Simulation summary

tetragonal (P42/nmc) HfO2 with Sn on 37.5% of the cation sites, stress-free, one quasi-random Hf20Sn12O64 cell
functional: r²SCAN+rVV10
remark: not checked against measurements; the tetragonal cell is distorted, and is tetragonal only on average
bulk modulus (Voigt–Reuss–Hill average): 186 GPa
Hill average of the shear modulus, μH: 65 GPa

polar orthorhombic Hf0.5Zr0.5O2 (space group Pca2_1) with 3.12% of the cations replaced by In and 3.12% by Ta, stress-free, one quasi-random Hf15Zr15InTaO64 cell
functional: PBEsol
remark: not checked against measurements
bulk modulus (Voigt–Reuss–Hill average): 210 GPa
Hill average of the shear modulus, μH: 107 GPa

polar orthorhombic (Pca21) ZrO2 with Gd on 6.25% of the cation sites, Si on 3.12% of the cation sites and compensating vacancies on 1.56% of the O sites, stress-free, one quasi-random Zr29Gd2SiO63 cell
functional: HSE06
remark: not checked against measurements
bulk modulus (Voigt–Reuss–Hill average): 189 GPa
Hill average of the shear modulus, μH: 88 GPa

monoclinic (P21/c) Hf0.75Zr0.25O2, stress-free, one quasi-random Hf24Zr8O64 cell
functional: r²SCAN+rVV10
remark: not checked against measurements
bulk modulus (Voigt–Reuss–Hill average): 186 GPa
Hill average of the shear modulus, μH: 102 GPa

polar orthorhombic (Pca21) ZrO2 with Sb on 6.25% of the cation sites and compensating vacancies on 1.56% of the O sites, stress-free, one quasi-random Zr30Sb2O63 cell
functional: r2SCAN
remark: not checked against measurements
bulk modulus (Voigt–Reuss–Hill average): 188 GPa
Hill average of the shear modulus, μH: 97 GPa

polar orthorhombic (Pca21) ZrO2 with Al on 12.5% of the cation sites and compensating vacancies on 3.12% of the O sites, with the dopants filling adjacent cation planes in turn, normal to the polar phase's b axis, stress-free, Zr28Al4O62 cell
functional: r2SCAN
remark: not checked against measurements; the polar phase is strongly distorted
bulk modulus (Voigt–Reuss–Hill average): 186 GPa
Hill average of the shear modulus, μH: 77 GPa

Al- and F-doped o-HfO2 (Pca2₁), Al on 6.25% of cation sites and F on 3.12% of anion sites, stress-free, one quasi-random Hf30Al2O62F2 cell
functional: HSE06
remark: not checked against measurements
bulk modulus (Voigt–Reuss–Hill average): 196 GPa
Hill average of the shear modulus, μH: 102 GPa

polar orthorhombic (Pca21) Hf0.5Zr0.5O2 with La on 3.12% of the cation sites, Sc on 3.12% of the cation sites and compensating vacancies on 1.56% of the O sites, stress-free, one quasi-random Hf15Zr15LaScO63 cell
functional: LDA
remark: not checked against measurements
bulk modulus (Voigt–Reuss–Hill average): 219 GPa
Hill average of the shear modulus, μH: 107 GPa